Q: What does DFT (r2SCAN) give for calcium iron nickel silicide (CaFeNiSi$_{2}$) (I$\bar{4}$m2) (ε$_{biax}$ = -3% in the (001) plane, all other strains zero)?
A: The density of states within about 0.2 eV of the Fermi level is 0.370 states/eV per atom, the energy relative to the unstrained cell is 28.94 meV/atom and the mean in-plane stress, positive in tension is -10.95 GPa.

Task: estimate the DFT (r2SCAN) result for W$_{2}$Ru$_{3}$IrCo$_{2}$ intermetallic (Pmm2).
Answer: density of states within about 0.2 eV of the Fermi level 0.660 states/eV per atom